Calculated properties

PBEsol gives the band of the symmetric N-H stretch of weakly hydrogen-bonded NH2 bonded to Si (one mode per cell) at the reacting site after the step N-MoCl4* + NH3 → N-MoCl3(NH2)* + HCl (earlier: MoCl5 binds at N-H and loses Cl as HCl; one surface proton had also moved) on β-Si₃N₄(0001) with surface densities of 6.0 nm⁻² for NH₂ and 6.0 nm⁻² for NH (slab model with a cell area of 1.5 nm²) (remark: not checked against measurements; the product may have lower forms) an infrared intensity per cell for polarization perpendicular to the surface of 0.2 km/mol.